Computed values

[optB88-vdW//rev-vdW-DF2] *CH3CHCH3 → *CH3CCH3 + *H on the Co/Si-terminated CoSi(100) facet (remark: the same calculation in rev-vdW-DF2 missed its lab check): activation barrier from the adsorbed reactant = 0.52 eV
[RPBE//rev-vdW-DF2] surface reaction cyclo[CCHCHCHCHCH](ads) → cyclo[CCCHCHCHCH](ads) + H(ads) on Rh(111): activation barrier from the adsorbed reactant = 0.56 eV
[optB88-vdW//rev-vdW-DF2] formation of Mo(acac)* and O* from MoO(acac)* on the Mo(321) facet, acac: acetylacetonate (remark: the same calculation in rev-vdW-DF2 missed its lab check; the barrier may be far too high, as the path may not begin at the reactant's lowest pose): activation barrier from the adsorbed reactant = 1.26 eV
[r2SCAN+rVV10//rev-vdW-DF2] SiH(CH3)3(a) → SiH(CH3)2(a) + CH3(a) on silicon-precovered ruthenium (0001) at 11.8 Si nm⁻², 1.02 nm² surface supercell (remark: the same calculation in rev-vdW-DF2 missed its lab check on clean surfaces' barriers; the surface itself rearranges; the layer rearranges into a lower form than its reference; the barrier may be too high, as the path starts above the reactants' lowest state; counts from the reactant's rearranged layer; the top may be too high, as its layer is in a higher form than the reactant's): activation barrier from the adsorbed reactant = 1.30 eV
[optB88-vdW//rev-vdW-DF2] surface decomposition of CH3CH(CH3)NH2* to CH3CH(CH3)NH* + H* on the Si termination of CoSi2(111) (remark: the same calculation in rev-vdW-DF2 missed its lab check): activation barrier from the adsorbed reactant = 0.94 eV, energy of the transition state relative to the gas-phase reactant = -0.32 eV
[optB88-vdW//rev-vdW-DF2] reaction Ir(MeCp)(chd)* → Ir(cyclo[C(CH2)CHCHCHCH])(chd)* + H* on Ir(111) precovered with 1.2 (MeCp) per nm², 1.61 nm² cell, chd: 1,3-cyclohexadiene (remark: the same calculation in rev-vdW-DF2 missed its lab check on clean surfaces' barriers): activation barrier from the adsorbed reactant = 0.93 eV
[optB88-vdW//rev-vdW-DF2] *AlCl2F → *AlClF + *Cl on the Al/Ni-terminated NiAl(110) facet (remark: the same calculation in rev-vdW-DF2 missed its lab check): activation barrier from the adsorbed reactant = 0.38 eV, energy of the transition state relative to the gas-phase reactant = -1.45 eV
[optB88-vdW//rev-vdW-DF2] decomposition of adsorbed cyclo[CH(SiI2)CHCHCHCH] to adsorbed cyclo[CH(SiI)CHCHCHCH] and adsorbed I on Si-terminated tetragonal MoSi2(112) (remark: the same calculation in rev-vdW-DF2 missed its lab check; the surface itself rearranges): activation barrier from the adsorbed reactant = 0.46 eV